YRbTe4 (No. 125) by r2SCAN+rVV10 → electron mass m* in the basal (ab) plane 0.41 mₑ, m_e*[001] 5.8 mₑ
ordered Cs0.25Rb0.5Li0.25Br (No. 63) by r2SCAN+rVV10 → m_e* along a 0.39 mₑ, m_e*[001] 0.40 mₑ, electron m* (∥ b) 0.41 mₑ
ordered Cs0.5K1.5CuP (No. 6) by r2SCAN+rVV10 → electron m* (∥ b) 0.24 mₑ, electron effective mass at 14° from the a axis 0.63 mₑ, electron m* at 14° relative to the a–b plane normal 0.77 mₑ
V8K2O21 (No. 12) by r2SCAN → electron m* (∥ b) 0.61 mₑ, m_e* along a 6.5 mₑ
V2KRbCs2O7 (No. 12) by r2SCAN → electron m* (∥ b) 3.8 mₑ, effective mass of electrons at an angle of 20° to the normal of the (100) plane 4.5 mₑ, electron mass 20° off the c-axis 8.7 mₑ
CoF3 (No. 140) by r2SCAN+U → electron mass m* in the basal (ab) plane 20 mₑ
Np3CdRb2O12 (No. 15) by r2SCAN → m_e*[001] 38 mₑ
PaCo2K3O6 (No. 12) by r2SCAN+U → m_e* along a 3.6 mₑ, electron m* (∥ b) 4.0 mₑ
ErTlTe2 (No. 166) by r2SCAN+rVV10 → electron mass m* in the basal (ab) plane 0.37 mₑ, m_e*[001] 3.7 mₑ
OsOBrCl (No. 44) by r2SCAN+rVV10 → electron m* (∥ b) 0.11 mₑ, m_e* along a 11 mₑ, m_e*[001] 13 mₑ
KHo(CO3)2 (C2/c) by r2SCAN → effective mass of electrons at an angle of 4° to the normal of the (100) plane 0.98 mₑ, electron m* (∥ b) 1.0 mₑ, electron mass 4° off the c-axis 2.6 mₑ
C12N2F10 (No. 15) by r2SCAN+rVV10 → electron m* at 4° relative to [10−1] 0.90 mₑ, electron m* (∥ b) 12 mₑ, electron m* at 30° relative to the a–b plane normal 12 mₑ
C10H10N12NiO2 (No. 14) by r2SCAN+rVV10 → electron m* at 9° relative to the a–b plane normal 2.0 mₑ, electron m* (∥ b) 4.5 mₑ, electron effective mass at 9° from the a axis 6.2 mₑ
Co2SrO4 (No. 59) by r2SCAN+U → m_e*[001] 1.1 mₑ, m_e* along a 1.2 mₑ, electron m* (∥ b) 1.7 mₑ
Nb7LaO19 (No. 150) by r2SCAN → electron mass m* in the basal (ab) plane 2.2 mₑ, m_e*[001] 45 mₑ
GeSb2Se4 (No. 166) by r2SCAN+rVV10 → electron mass m* in the basal (ab) plane 0.15 mₑ, m_e*[001] 0.43 mₑ
HfSe3O9 (No. 9) by r2SCAN → electron effective mass at 3° from the a axis 4.0 mₑ, electron m* (∥ b) 4.0 mₑ, electron m* at 3° relative to the a–b plane normal 11 mₑ
EuGe2I6 (No. 12) by r2SCAN+rVV10 → electron m* (∥ b) 0.22 mₑ, electron mass 2° off the c-axis 1.0 mₑ, effective mass of electrons at an angle of 2° to the normal of the (100) plane 11 mₑ
OsCs2O2Br4 (No. 139) by r2SCAN+rVV10 → electron mass m* in the basal (ab) plane 0.63 mₑ
C14H13IN2O3 (P-1) by r2SCAN+rVV10 → effective mass of electrons at an angle of 19° to the normal of the (100) plane 10 mₑ, conduction-band effective mass 11° off the ac-plane normal 13 mₑ, electron mass 19° off the c-axis 21 mₑ
MnCoLa2O6 (No. 14) by r2SCAN+U → electron m* (∥ b) 1.2 mₑ, electron effective mass at 5° from the a axis 1.4 mₑ, electron m* at 5° relative to the a–b plane normal 1.8 mₑ
HfCs2Cl2F4 (No. 12) by r2SCAN+rVV10 → conduction-band effective mass along the [10−1] axis 2.0 mₑ, electron m* (∥ b) 6.0 mₑ, electron m* at 23° relative to the a–b plane normal 8.2 mₑ
LaPbCsO3 (No. 11) by r2SCAN+rVV10 → electron m* (∥ b) 0.40 mₑ, electron m* at 13° relative to the a–b plane normal 0.71 mₑ, electron effective mass at 13° from the a axis 1.8 mₑ
Na4ZnNp3N8 (R-3m) by r2SCAN → electron mass m* in the basal (ab) plane 2.5 mₑ, m_e*[001] 37 mₑ